Simulation summary

Zn_4 cluster on α-cristobalite SiO<sub>2</sub>(101) (2.4 OSiMe3/nm², 2.4 OH/nm²), lowest-energy structure found, unreacted with the surface
functional: DFT (PBEsol)
remark: the same calculation in r2SCAN+rVV10 missed its lab check
per-atom energy with the bulk metal as zero: 1.17 eV
average energy per atom needed to remove all atoms of the cluster from the surface to vacuum as free atoms: 0.41 eV
fragmentation energy, N → 2 + 2 atoms, both fragments adsorbed: 1.06 eV

a 4-atom Zn cluster on a free monolayer of MoS2, with one top S in 16 missing, lowest form found, unreacted with the surface
functional: DFT (PBEsol)
remark: the same calculation in r2SCAN+rVV10 missed its lab check
per-atom energy with the bulk metal as zero: 0.75 eV
average energy per atom needed to remove all atoms of the cluster from the surface to vacuum as free atoms: 0.84 eV

Mo_4 on clean Si(100)-p(2×2) with buckled dimers, lowest-energy structure found, unreacted with the surface
functional: r²SCAN+rVV10
remark: this method missed its lab check; an atom lies within the surface; a much lower form may have been missed; rests on an intact structure that is metastable against reacting with the surface; the flat form isn't level
per-atom energy with the bulk metal as zero: 1.25 eV
average energy per atom needed to remove all atoms of the cluster from the surface to vacuum as free atoms: 4.73 eV
fragmentation energy, N → 2 + 2 atoms, both fragments adsorbed: 0.70 eV